Relaxed structures from a DFT study of these cases:
- a regular Ge-Ge bond with added H near the interface of GeO2 on Ge(001)
- a regular Ge-Ge bond near the interface of GeO2 on Ge(001)

They can include metastable forms and reference structures, such as a clean host or a free molecule. Learned potentials proposed many of the starting structures, and made any amorphous part.

A periodic cell (Ge124H7O63, net moment 1 μB), relaxed in r2SCAN:
194
Lattice="11.3532 0 0 0 11.3532 0 0.4811 -0.3806 28.5721" pbc="T T T"
O 5 4.822 0.11
H 4.341 9.281 0.058
O 5.787 0.558 0.584
O 3.154 2.817 0.827
O 8.575 8.225 0.786
H 11.143 5.417 1.019
Ge 7.208 1.361 1.31
Ge 2.027 7.431 1.283
Ge 9.758 9.469 1.313
Ge 1.965 1.642 1.458
Ge 4.274 4.02 1.515
Ge 10.177 4.35 1.527
Ge 3.857 9.164 1.485
Ge 7.447 7.107 1.653
Ge 2.937 5.628 2.746
Ge 0.19 8.39 2.656
Ge 3.051 11.17 2.712
Ge 8.598 11.182 2.651
Ge 0.172 2.744 2.76
Ge 5.912 2.78 2.83
Ge 5.728 8.349 2.853
Ge 8.736 5.587 3.019
Ge 10.065 1.256 4.091
Ge 4.487 1.247 4.161
Ge 1.544 4.192 4.194
Ge 1.518 9.872 4.151
Ge 7.178 9.85 4.169
Ge 7.256 4.162 4.314
Ge 4.391 6.902 4.275
Ge 10.209 7.036 4.263
Ge 3.014 2.716 5.531
Ge 8.702 2.681 5.602
Ge 2.955 8.414 5.581
Ge 8.665 8.443 5.564
Ge 0.108 11.249 5.591
Ge 5.808 5.539 5.709
Ge 0.193 5.575 5.686
Ge 5.848 11.245 5.662
Ge 1.566 1.327 6.973
Ge 10.096 4.128 7.035
Ge 7.264 7.014 7.02
Ge 4.394 9.813 7.021
Ge 10.054 9.836 7.028
Ge 7.28 1.3 7.059
Ge 4.389 4.095 7.059
Ge 1.598 6.997 7.073
Ge 2.972 -0.1 8.402
Ge 0.176 2.726 8.447
Ge 8.661 5.564 8.421
Ge 5.831 8.409 8.449
Ge 11.476 8.403 8.433
Ge 5.838 2.705 8.455
Ge 3.005 5.555 8.475
Ge 8.675 11.238 8.485
Ge 4.393 1.297 9.848
Ge 7.251 4.151 9.847
Ge 1.559 9.824 9.815
Ge 10.12 1.299 9.877
Ge 1.576 4.144 9.895
Ge 4.434 6.976 9.883
Ge 10.064 6.976 9.86
Ge 7.237 9.825 9.895
Ge 8.686 2.74 11.246
Ge 2.966 8.418 11.237
Ge 0.189 -0.137 11.278
Ge 5.781 -0.113 11.28
Ge 3.012 2.717 11.302
Ge 5.841 5.538 11.293
Ge 11.493 5.577 11.28
Ge 8.652 8.383 11.302
Ge 7.215 1.35 12.629
Ge 1.617 1.258 12.714
Ge 4.419 4.146 12.741
Ge 10.094 4.14 12.69
Ge 1.559 7.017 12.682
Ge 7.219 6.961 12.725
Ge 4.333 9.837 12.695
Ge 10.127 9.794 12.69
Ge 8.647 -0.1 13.955
Ge 11.558 2.701 14.055
Ge 2.956 5.593 14.094
Ge 8.702 5.571 14.116
Ge 5.697 8.376 14.066
Ge 3.021 -0.101 14.244
Ge 5.861 2.729 14.158
Ge 11.565 8.431 14.186
Ge 7.236 9.779 15.292
Ge 10.065 1.286 15.364
Ge 1.628 4.097 15.492
Ge 7.267 4.194 15.567
Ge 10.185 6.918 15.56
Ge 4.262 7.031 15.608
Ge 4.54 1.262 15.659
Ge 1.615 9.827 15.724
Ge 8.245 7.995 16.583
Ge 8.932 2.891 16.785
Ge 11.104 11.003 16.769
Ge 3.349 3.034 16.919
Ge 11.358 5.235 16.895
Ge 5.646 5.494 16.89
H 10.107 9.841 16.858
Ge 6.027 11.096 16.894
O 10.092 4.085 17.343
Ge 2.954 8.403 17.283
O 4.508 4.263 17.502
H 6.96 0.572 17.773
O 8.392 8.906 18.118
H 0.587 5.62 18.234
O 6.333 6.463 18.245
O 8.453 2.143 18.327
O 11.096 0.422 18.382
O 2.55 2.5 18.41
Ge 4.688 9.733 18.41
O 2.075 7.416 18.553
O 3.951 -0.243 19.253
O 10.647 7.525 19.318
O 6.8 3.941 19.577
Ge 9.197 8.488 19.607
O 1.123 9.732 19.607
O 5.477 8.768 19.69
Ge 8.286 3.014 19.826
Ge 6.357 7.264 19.816
Ge 0.939 8.003 19.767
Ge 11.171 10.874 19.868
Ge 2.668 3.007 20.076
O 9.702 3.964 20.161
O 3.905 4.224 20.273
O 7.98 7.565 20.447
O 9.721 9.989 20.351
O 1.189 3.807 20.515
Ge 5.562 4.426 20.738
Ge 4.002 0.248 20.917
O 11.648 0.688 21.037
O 5.719 6.147 21.019
O 2.957 1.625 21.097
O 8.075 1.91 21.162
O 5.649 0.666 21.336
Ge 11.002 3.885 21.323
O 1.215 7.601 21.448
O 3.501 10.255 21.897
Ge 6.605 1.9 22.112
O 10.878 5.419 22.103
O 5.9 3.505 22.186
O 10.725 2.729 22.594
O 5.684 8.432 22.578
Ge 11.282 1.08 22.691
Ge 0.411 6.744 22.762
Ge 4.419 9.516 23.18
O 10.078 -0.021 23.253
O 10.434 7.575 23.596
O 7.009 1.522 23.749
O 3.428 2.854 23.651
O 7.699 6.427 23.695
O 1.31 0.98 23.758
Ge 6.109 7.182 23.763
O 4.661 6.151 23.946
O 1.697 6.276 23.858
H 3.941 3.571 24.045
O 3.22 8.643 24.102
O 5.025 10.84 24.153
Ge 3.176 6.95 24.535
Ge 2.12 2.258 24.635
Ge 9.234 6.735 24.595
O 7.926 10.348 24.617
Ge 6.568 0.099 24.652
Ge 9.525 -0.284 24.898
O 1.004 3.574 24.89
O 10.043 5.26 25.093
O 6.021 8.233 25.177
O 10.468 9.775 25.569
H 9.497 0.972 25.744
Ge 11.233 4.326 25.978
O 8.731 7.628 26.028
O 2.81 1.559 26.081
O 6.426 0.674 26.299
O 3.078 6.702 26.266
Ge 7.088 8.008 26.529
O 1.692 10.216 26.462
O 10.376 3.014 26.78
O 0.463 7.742 26.905
Ge 11.53 9.459 26.891
Ge 2.656 0.159 27.095
O 0.841 5.119 27.218
O 6.385 6.6 27.28
Ge 1.736 6.635 27.422
O 6.908 9.45 27.505
O 4.195 10.763 27.462
O 8.113 4.346 27.648
Ge 5.935 10.93 27.557
Ge 9.354 3.222 28.204
Ge 6.943 5.405 28.438
O 10.812 9.921 28.424
O 1.774 0.624 28.532
O 8.603 1.647 28.512

A periodic cell (Ge124H7O63, net moment 1 μB), relaxed in r2SCAN:
194
Lattice="11.3532 0 0 0 11.3532 0 0.4811 -0.3806 28.5721" pbc="T T T"
O 5.005 4.806 0.11
H 4.351 9.279 0.065
O 5.789 0.551 0.578
O 3.156 2.804 0.829
O 8.576 8.213 0.784
H 11.149 5.405 1.033
Ge 7.211 1.352 1.308
Ge 2.035 7.423 1.278
Ge 9.761 9.456 1.309
Ge 1.967 1.629 1.458
Ge 4.277 4.007 1.516
Ge 10.18 4.337 1.533
Ge 3.864 9.156 1.491
Ge 7.449 7.096 1.656
Ge 8.598 11.169 2.648
Ge 2.938 5.615 2.745
Ge 0.192 8.374 2.651
Ge 3.049 11.158 2.717
Ge 0.172 2.727 2.764
Ge 5.912 2.765 2.831
Ge 5.731 8.334 2.861
Ge 8.735 5.573 3.023
Ge 10.062 1.237 4.094
Ge 4.486 1.234 4.163
Ge 1.546 4.178 4.196
Ge 7.183 9.839 4.173
Ge 1.516 9.854 4.152
Ge 7.253 4.146 4.318
Ge 4.39 6.885 4.278
Ge 10.213 7.022 4.262
Ge 3.014 2.701 5.536
Ge 8.697 2.664 5.605
Ge 2.952 8.396 5.584
Ge 8.673 8.431 5.566
Ge 0.103 11.227 5.595
Ge 5.804 5.52 5.715
Ge 0.191 5.559 5.688
Ge 5.846 11.231 5.664
Ge 1.561 1.307 6.971
Ge 10.092 4.111 7.034
Ge 7.266 7 7.012
Ge 4.391 9.796 7.02
Ge 10.057 9.816 7.049
Ge 7.274 1.284 7.064
Ge 4.386 4.076 7.071
Ge 1.595 6.98 7.078
Ge 0.168 2.703 8.442
Ge 8.657 5.55 8.417
Ge 5.833 8.392 8.44
Ge 2.966 11.234 8.402
Ge 5.833 2.684 8.471
Ge 2.995 5.536 8.484
Ge 11.485 8.381 8.458
Ge 8.662 11.22 8.495
Ge 7.25 4.144 9.85
Ge 1.575 9.809 9.84
Ge 4.379 1.27 9.858
Ge 10.109 1.286 9.879
Ge 1.561 4.114 9.895
Ge 10.059 6.946 9.87
Ge 4.44 6.961 9.873
Ge 7.221 9.803 9.903
Ge 5.759 -0.142 11.298
Ge 2.993 2.691 11.306
Ge 8.685 2.742 11.251
Ge 5.826 5.522 11.293
Ge 11.478 5.532 11.293
Ge 3.013 8.408 11.255
Ge 8.643 8.361 11.3
Ge 11.525 11.198 11.279
Ge 7.19 1.355 12.602
Ge 1.584 6.981 12.633
Ge 1.593 1.234 12.72
Ge 4.399 4.126 12.736
Ge 10.088 4.105 12.745
Ge 7.208 6.942 12.722
Ge 10.105 9.777 12.685
Ge 4.36 9.807 12.78
Ge 8.606 -0.093 13.92
Ge 11.546 2.642 14.119
Ge 5.817 2.695 14.145
Ge 8.645 5.546 14.129
Ge 2.939 5.57 14.089
Ge 11.567 8.363 14.115
Ge 5.766 8.343 14.157
Ge 2.943 -0.143 14.271
Ge 10.047 1.178 15.411
Ge 7.315 9.788 15.364
Ge 1.603 4.101 15.521
Ge 10.153 6.91 15.491
Ge 4.468 1.242 15.641
Ge 7.229 4.138 15.562
Ge 4.245 7 15.612
Ge 1.507 9.759 15.739
Ge 9.124 8.793 16.635
Ge 8.908 2.832 16.765
Ge 10.805 10.657 16.781
Ge 3.318 3.024 16.938
Ge 11.295 5.251 16.883
Ge 5.625 5.454 16.875
Ge 5.98 11.108 16.869
O 10.059 4.051 17.287
Ge 2.924 8.397 17.259
O 4.509 4.221 17.524
H 6.821 0.657 17.769
O 6.364 6.466 18.16
O 8.461 2.095 18.331
H 0.451 5.651 18.251
O 2.511 2.5 18.434
Ge 4.667 9.726 18.386
O 10.651 -0.004 18.457
O 2.008 7.434 18.519
O 8.187 9.782 18.783
H 8.569 10.676 18.797
O 3.979 -0.235 19.247
O 10.585 7.81 19.18
O 6.836 3.933 19.56
Ge 6.35 7.242 19.732
Ge 0.91 8.075 19.734
O 5.426 8.72 19.654
O 1.247 9.801 19.713
Ge 8.313 2.996 19.814
Ge 9.171 8.696 19.813
Ge 11.213 10.819 20.027
Ge 2.681 3.008 20.097
O 9.757 3.915 20.114
O 3.936 4.207 20.265
O 7.997 7.528 20.309
O 1.234 3.838 20.587
Ge 5.593 4.417 20.717
Ge 4.029 0.245 20.913
O 9.97 9.859 20.862
O 11.624 0.822 21.004
O 5.748 6.142 20.964
O 2.982 1.62 21.109
O 8.102 1.903 21.162
O 5.676 0.668 21.333
Ge 11.012 3.906 21.324
O 1.159 7.588 21.392
O 3.526 10.253 21.893
Ge 6.628 1.904 22.112
O 10.824 5.457 22.057
O 5.94 3.516 22.174
O 10.735 2.791 22.633
O 5.703 8.428 22.575
Ge 11.314 1.15 22.703
Ge 0.386 6.757 22.735
Ge 4.438 9.512 23.177
O 10.128 0.045 23.284
O 10.428 7.584 23.6
O 1.374 1.028 23.722
O 3.477 2.903 23.673
O 7.707 6.425 23.689
O 7.016 1.533 23.754
O 1.696 6.282 23.8
Ge 6.115 7.177 23.762
O 4.664 6.148 23.926
H 3.981 3.625 24.069
O 3.233 8.639 24.092
O 5.043 10.835 24.15
Ge 3.17 6.941 24.505
Ge 6.585 0.099 24.646
Ge 2.167 2.29 24.64
Ge 9.238 6.73 24.597
O 7.952 10.36 24.586
Ge 9.541 -0.267 24.908
O 1.034 3.588 24.91
O 10.059 5.255 25.077
O 6.031 8.226 25.177
O 10.465 9.774 25.571
H 9.489 0.969 25.781
Ge 11.238 4.326 25.982
O 8.734 7.613 26.035
O 2.844 1.566 26.079
O 3.067 6.667 26.232
O 6.444 0.663 26.297
O 1.688 10.241 26.437
Ge 7.09 7.995 26.534
O 10.379 3.011 26.777
O 0.485 7.75 26.883
Ge 11.54 9.464 26.884
Ge 2.669 0.163 27.088
O 0.824 5.128 27.233
O 6.382 6.59 27.284
Ge 1.744 6.632 27.412
O 4.202 10.749 27.448
O 6.916 9.441 27.502
O 8.12 4.344 27.647
Ge 5.942 10.921 27.552
Ge 9.358 3.217 28.205
Ge 6.945 5.395 28.441
O 10.825 9.91 28.423
O 1.783 0.618 28.525
O 8.605 1.642 28.511

A periodic cell (Ge124H7O63, charge +2, net moment 1 μB), relaxed in r2SCAN:
194
Lattice="11.3532 0 0 0 11.3532 0 0.4811 -0.3806 28.5721" pbc="T T T"
O 4.942 4.787 0.1
H 4.253 9.311 0.057
O 5.731 0.54 0.544
O 3.1 2.772 0.842
O 8.54 8.18 0.775
H 11.105 5.382 1.029
Ge 7.154 1.324 1.274
Ge 1.983 7.407 1.264
Ge 9.721 9.426 1.295
Ge 1.924 1.586 1.467
Ge 4.221 3.983 1.5
Ge 10.123 4.317 1.513
Ge 3.803 9.141 1.488
Ge 7.395 7.063 1.617
Ge 8.536 11.137 2.636
Ge 0.102 2.694 2.745
Ge 2.872 5.594 2.737
Ge 0.139 8.338 2.658
Ge 2.996 11.123 2.749
Ge 5.856 2.729 2.822
Ge 5.676 8.303 2.839
Ge 8.671 5.541 3.007
Ge 9.997 1.202 4.078
Ge 4.436 1.204 4.16
Ge 1.481 4.14 4.171
Ge 10.146 6.984 4.246
Ge 1.449 9.816 4.157
Ge 7.121 9.803 4.15
Ge 7.192 4.113 4.302
Ge 4.332 6.855 4.26
Ge 2.945 2.666 5.533
Ge 8.631 2.624 5.601
Ge 2.886 8.354 5.586
Ge 8.601 8.388 5.563
Ge 11.382 11.189 5.597
Ge 0.123 5.518 5.679
Ge 5.735 5.482 5.707
Ge 5.786 11.186 5.664
Ge 1.49 1.267 6.961
Ge 10.024 4.072 7.021
Ge 7.194 6.957 7.004
Ge 4.321 9.758 7.012
Ge 9.978 9.772 7.038
Ge 7.205 1.242 7.057
Ge 4.316 4.038 7.06
Ge 1.524 6.933 7.068
Ge 11.446 2.659 8.441
Ge 8.58 5.5 8.418
Ge 5.755 8.346 8.44
Ge 2.889 11.192 8.404
Ge 5.752 2.637 8.471
Ge 2.918 5.485 8.486
Ge 11.403 8.332 8.452
Ge 8.585 11.171 8.499
Ge 7.168 4.092 9.846
Ge 1.489 9.76 9.821
Ge 4.295 1.23 9.861
Ge 10.03 1.24 9.866
Ge 1.485 4.06 9.894
Ge 4.36 6.913 9.863
Ge 9.98 6.892 9.863
Ge 7.13 9.762 9.901
Ge 2.916 8.351 11.239
Ge 2.906 2.64 11.331
Ge 8.592 2.672 11.252
Ge 5.737 5.467 11.292
Ge 11.395 5.471 11.297
Ge 8.551 8.307 11.291
Ge 5.665 11.168 11.313
Ge 11.451 11.158 11.271
Ge 7.096 1.306 12.625
Ge 1.507 6.919 12.621
Ge 10.02 9.734 12.648
Ge 1.51 1.166 12.743
Ge 10.004 4.021 12.733
Ge 4.314 4.082 12.748
Ge 7.123 6.883 12.71
Ge 4.234 9.758 12.763
Ge 8.52 -0.166 13.922
Ge 11.454 2.562 14.148
Ge 2.842 5.516 14.114
Ge 8.565 5.464 14.104
Ge 5.631 8.277 14.112
Ge 11.487 8.327 14.055
Ge 5.729 2.662 14.178
Ge 2.845 11.146 14.319
Ge 7.128 9.773 15.306
Ge 9.871 1.147 15.44
Ge 10.149 6.828 15.384
Ge 1.516 4.02 15.537
Ge 7.136 4.128 15.586
Ge 4.137 6.983 15.616
Ge 4.383 1.196 15.671
Ge 1.38 9.624 15.757
Ge 8.63 8.312 16.473
Ge 8.789 2.829 16.823
Ge 11.231 5.208 16.877
Ge 5.521 5.456 16.883
Ge 10.875 10.826 16.929
Ge 5.913 11.093 16.914
Ge 3.237 2.971 16.98
O 9.895 4.122 17.257
Ge 2.858 8.355 17.318
O 4.498 4.128 17.443
H 7.851 7.473 17.47
O 9.565 9.473 17.676
H 6.854 0.591 17.768
H 0.385 5.659 18.225
O 6.044 6.447 18.269
O 11.213 0.381 18.395
O 8.484 2.083 18.402
Ge 4.519 9.809 18.439
O 2.519 2.602 18.55
O 2.087 7.313 18.604
O 3.913 -0.111 19.286
O 10.685 7.557 19.417
Ge 9.448 8.79 19.415
O 7.088 4.1 19.595
O 1.25 9.682 19.584
Ge 6.304 7.408 19.706
O 5.252 8.791 19.705
Ge 1.012 7.962 19.84
O 7.926 8.107 19.793
Ge 8.478 3.041 19.872
Ge 11.434 10.936 19.941
O 10.03 3.811 20.066
Ge 2.877 3.205 20.159
O 4.155 4.409 20.166
O 9.904 10.156 20.385
O 1.462 4.04 20.733
Ge 5.801 4.569 20.712
Ge 4.117 0.378 20.954
O 6.07 6.287 21.035
O 0.675 0.718 21.067
O 3.239 1.859 21.202
O 5.801 0.734 21.291
O 8.215 2.023 21.259
Ge 11.194 3.913 21.369
O 1.261 7.615 21.52
O 3.566 10.38 21.903
Ge 6.691 1.995 22.126
O 10.879 5.438 22.125
O 6.008 3.611 22.15
O 10.908 2.705 22.586
O 5.714 8.506 22.564
Ge 11.57 1.1 22.724
Ge 0.43 6.745 22.821
O 10.418 -0.083 23.226
Ge 4.453 9.588 23.181
O 10.466 7.594 23.647
O 7.741 6.489 23.665
Ge 6.153 7.251 23.738
O 1.611 1.063 23.759
O 6.991 1.645 23.789
O 3.598 3.047 23.846
O 4.705 6.219 23.931
O 1.734 6.291 23.896
O 3.248 8.694 24.081
O 5.079 10.902 24.148
H 4.082 3.754 24.288
O 8.02 10.45 24.39
Ge 3.217 7.002 24.532
Ge 6.64 0.147 24.611
Ge 9.252 6.739 24.619
Ge 2.267 2.365 24.73
Ge 9.616 -0.239 24.789
O 1.013 3.564 24.915
O 10.059 5.248 25.076
O 6.09 8.296 25.16
H 9.58 1.068 25.554
O 10.339 9.791 25.653
Ge 11.239 4.328 25.988
O 8.735 7.566 26.084
O 2.857 1.649 26.212
O 6.551 0.604 26.297
O 3.114 6.741 26.267
O 1.615 10.33 26.353
Ge 7.087 7.971 26.544
O 10.376 3.018 26.79
O 0.499 7.785 26.845
Ge 11.519 9.494 26.872
Ge 2.673 0.153 27.074
O 0.839 5.148 27.219
O 6.332 6.554 27.233
O 4.208 10.696 27.333
Ge 1.741 6.66 27.385
Ge 5.941 10.877 27.512
O 8.052 4.293 27.623
O 6.898 9.387 27.554
Ge 9.313 3.196 28.184
Ge 6.887 5.364 28.396
O 8.587 1.611 28.51
O 10.852 9.884 28.453
O 1.806 0.484 28.558

A periodic cell (Ge124H7O63, net moment 1 μB), relaxed in r2SCAN:
194
Lattice="11.3532 0 0 0 11.3532 0 0.4811 -0.3806 28.5721" pbc="T T T"
O 5.005 4.814 0.11
H 4.344 9.264 0.052
O 5.779 0.556 0.587
O 3.157 2.813 0.825
O 8.576 8.221 0.781
H 11.141 5.411 1.017
Ge 7.205 1.36 1.309
Ge 2.024 7.426 1.28
Ge 9.759 9.464 1.311
Ge 1.968 1.639 1.456
Ge 4.275 4.016 1.516
Ge 10.176 4.342 1.522
Ge 3.856 9.153 1.478
Ge 7.45 7.104 1.655
Ge 8.6 11.181 2.646
Ge 2.936 5.624 2.746
Ge 0.191 8.386 2.656
Ge 3.059 11.164 2.7
Ge 0.174 2.74 2.756
Ge 5.913 2.777 2.832
Ge 5.73 8.347 2.848
Ge 8.739 5.582 3.016
Ge 10.068 1.253 4.088
Ge 1.526 9.871 4.144
Ge 4.488 1.24 4.157
Ge 1.544 4.186 4.192
Ge 7.179 9.848 4.163
Ge 7.259 4.16 4.314
Ge 4.395 6.899 4.272
Ge 10.211 7.03 4.26
Ge 3.02 2.715 5.522
Ge 8.709 2.682 5.599
Ge 2.962 8.414 5.577
Ge 8.672 8.446 5.556
Ge 0.116 11.248 5.582
Ge 5.811 5.536 5.709
Ge 0.2 5.576 5.685
Ge 5.855 11.245 5.658
Ge 1.572 1.326 6.968
Ge 10.104 4.129 7.035
Ge 7.269 7.017 7.012
Ge 4.402 9.813 7.019
Ge 10.064 9.834 7.022
Ge 7.288 1.3 7.055
Ge 4.391 4.088 7.056
Ge 1.607 6.998 7.072
Ge 2.982 -0.097 8.4
Ge 0.188 2.727 8.445
Ge 8.672 5.575 8.415
Ge 0.141 8.411 8.43
Ge 5.843 8.412 8.447
Ge 8.689 -0.112 8.477
Ge 5.848 2.707 8.451
Ge 3.014 5.558 8.471
Ge 4.407 1.297 9.848
Ge 7.26 4.161 9.835
Ge 1.578 9.827 9.822
Ge 10.129 1.302 9.875
Ge 1.586 4.148 9.894
Ge 4.443 6.978 9.88
Ge 10.081 6.985 9.854
Ge 7.254 9.832 9.889
Ge 8.708 2.77 11.229
Ge 3.005 8.434 11.244
Ge 0.204 -0.13 11.277
Ge 5.804 -0.11 11.276
Ge 3.027 2.721 11.298
Ge 5.851 5.543 11.288
Ge 11.506 5.59 11.273
Ge 8.671 8.395 11.296
Ge 7.232 1.382 12.6
Ge 1.635 1.26 12.713
Ge 4.431 4.151 12.74
Ge 10.107 4.16 12.695
Ge 1.582 7.027 12.668
Ge 7.238 6.969 12.713
Ge 4.381 9.837 12.721
Ge 10.142 9.804 12.693
Ge 8.659 -0.06 13.927
Ge 11.584 2.723 14.045
Ge 2.971 5.603 14.088
Ge 8.682 5.576 14.118
Ge 5.742 8.354 14.099
Ge 3.041 -0.097 14.243
Ge 5.873 2.731 14.15
Ge 11.578 8.419 14.184
Ge 7.23 9.859 15.28
Ge 10.073 1.326 15.354
Ge 1.646 4.109 15.495
Ge 10.199 6.878 15.547
Ge 7.264 4.192 15.571
Ge 4.277 7.017 15.621
Ge 4.541 1.279 15.659
Ge 1.651 9.806 15.733
Ge 8.888 8.66 16.52
H 10.123 9.836 16.674
Ge 8.939 2.91 16.793
Ge 11.216 11.125 16.79
Ge 3.366 3.051 16.924
Ge 11.379 5.228 16.914
Ge 5.655 5.483 16.903
Ge 6.016 11.125 16.916
Ge 2.976 8.389 17.299
O 10.125 4.07 17.371
O 4.509 4.275 17.548
H 6.953 0.588 17.802
H 0.604 5.637 18.247
O 6.393 6.456 18.208
O 8.31 8.786 18.19
O 8.447 2.149 18.324
O 10.959 0.398 18.432
O 2.556 2.473 18.394
Ge 4.708 9.72 18.416
O 2.089 7.423 18.58
O 10.656 7.528 19.306
O 3.946 11.083 19.259
O 6.75 3.906 19.564
O 1.094 9.748 19.593
Ge 9.186 8.433 19.665
O 5.509 8.753 19.681
Ge 8.249 3.007 19.828
Ge 6.374 7.236 19.783
Ge 0.943 8.015 19.778
Ge 11.125 10.85 19.919
Ge 2.632 2.975 20.066
O 9.642 3.984 20.182
O 3.854 4.199 20.302
O 9.697 9.94 20.408
O 1.129 3.756 20.45
O 7.972 7.511 20.499
Ge 5.521 4.411 20.727
Ge 3.978 0.23 20.922
O 5.676 6.135 20.968
O 11.604 0.679 21.065
O 2.905 1.588 21.084
O 8.046 1.896 21.158
O 5.617 0.672 21.339
Ge 10.973 3.89 21.308
O 1.201 7.648 21.466
O 3.484 10.233 21.9
O 10.894 5.444 22.049
Ge 6.579 1.899 22.116
O 5.884 3.51 22.184
O 10.712 2.753 22.6
O 5.671 8.421 22.582
Ge 11.253 1.1 22.718
Ge 0.408 6.751 22.765
Ge 4.405 9.502 23.187
O 10.037 0.016 23.281
O 3.414 2.844 23.631
O 10.424 7.572 23.593
O 7.692 6.424 23.695
O 1.288 0.986 23.769
O 6.982 1.521 23.753
O 1.696 6.263 23.845
Ge 6.103 7.178 23.77
O 4.659 6.141 23.945
H 3.938 3.558 24.015
O 3.211 8.628 24.113
O 5.005 10.835 24.149
Ge 3.172 6.933 24.539
Ge 2.118 2.259 24.637
Ge 9.226 6.732 24.596
O 7.904 10.345 24.626
Ge 6.545 0.096 24.657
Ge 9.497 -0.283 24.926
O 1.008 3.579 24.895
O 10.043 5.253 25.068
O 6.013 8.229 25.182
O 10.455 9.771 25.565
H 9.463 0.957 25.793
Ge 11.222 4.321 25.974
O 8.725 7.622 26.029
O 2.825 1.559 26.073
O 6.402 0.674 26.301
O 3.071 6.667 26.265
O 1.677 10.236 26.443
Ge 7.082 8.007 26.535
O 10.362 3.007 26.767
O 0.474 7.744 26.871
Ge 11.528 9.457 26.88
Ge 2.652 0.163 27.093
O 0.812 5.121 27.221
O 6.379 6.601 27.287
Ge 1.726 6.626 27.421
O 6.908 9.454 27.503
O 4.184 10.753 27.466
O 8.115 4.353 27.641
Ge 5.924 10.927 27.563
Ge 9.348 3.22 28.199
Ge 6.944 5.404 28.441
O 10.819 9.911 28.419
O 1.769 0.633 28.526
O 8.589 1.648 28.503
